Simulation summary

| crystal | case | method | remark | Hf 4f7/2 CLS relative to Hf coordinated to 4 Cl in an isolated HfCl₄ molecule [eV] |
|---|---|---|---|---|
| hydroxylated (-111) facet of m-HfO₂ bearing 2.3 terminal and 2.3 bridging OH groups plus 2.3 adsorbed H₂O per nm² | Hf atom (bonded to 4 Cl, and to 2 O of the surface) of intact adsorbed HfCl4, at a coverage of 0.76/nm² | PBEsol ΔSCF on r2SCAN+rVV10 geometries | not checked against measurements; a bond of the surface opens; less sure for a transition metal in a compound | -2.36 |